rhombohedral B₁₂C₂Ti (R3̄m) was studied in PET-OMAD-S (machine-learned potential), where its ΔE_f equals -0.07 eV per atom.
cubic FeLa₂MnO₆ (Fm3̄m) was studied in GGA-PBEsol (remark: doubtful: it includes the strain energy of another functional's geometry), where its ΔE_f equals -2.61 eV per atom.
Within GGA-PBE, trigonal CGePbSn (P3m1) is found to have a ΔE_f of 0.74 eV per atom.
orthorhombic ordered GaAs₀.₂₅Sb₀.₇₅ (Amm2) was studied in r²SCAN, where its ΔE_f equals -0.26 eV per atom.
Within LDA, orthorhombic PdPtSTe (Pmm2) (remark: doubtful: it includes the strain energy of another functional's geometry) is found to have a ΔE_f of -0.24 eV per atom.
trigonal Ca₂ClSb (P3m1) was studied in GGA-PBEsol, where its ΔE_f equals -1.48 eV per atom.
Within r2SCAN+rVV10, monoclinic O₈TiV₂W (Pm) (remark: doubtful: it includes the strain energy of another functional's geometry) is found to have a ΔE_f of -2.75 eV per atom.
Measurements on AlCu (η2, C2/m) find a formation enthalpy of -39.9 kJ/mol. Within PET-OMat-S (machine-learned potential), AlCu (Pmmn) is found to have a ΔE_f of -0.16 eV per atom.
In5Sb4Bi (I-4m2) was studied in r2SCAN+SOC (remark: doubtful: it includes the strain energy of another functional's geometry), where its ΔE_f equals -0.20 eV per atom.
Within PBEsol+D3, Mg6S5Se (P3m1) (remark: doubtful: it includes the strain energy of another functional's geometry) is found to have a ΔE_f of -1.45 eV per atom.
monoclinic ordered TiS₀.₂₅Se₁.₂₅Te₀.₅ (Pm) was studied in MACE-MPA-0 (machine-learned potential) (remark: doubtful: it includes the strain energy of another functional's geometry), where its ΔE_f equals -0.93 eV per atom.
Within r²SCAN, CaLaAl8 (Cmmm) (remark: doubtful: it includes the strain energy of another functional's geometry) is found to have a ΔE_f of -0.30 eV per atom.
orthorhombic ordered InP₀.₂₅As₀.₅Sb₀.₂₅ (Amm2) was studied in vdW-DF-cx (remark: doubtful: it includes the strain energy of another functional's geometry), where its ΔE_f equals -0.12 eV per atom.
tetragonal Al₂O₆SrTi (I4̄2m) was studied in GGA-PBE (remark: doubtful: it includes the strain energy of another functional's geometry), where its ΔE_f equals -2.78 eV per atom.
Within GGA-PBEsol, AlGa4 (P4/nbm) is found to have a ΔE_f of 0.05 eV per atom.
ScNbSn4 (I422) was studied in MACE-MPA-0 (machine-learned potential), where its ΔE_f equals -0.20 eV per atom.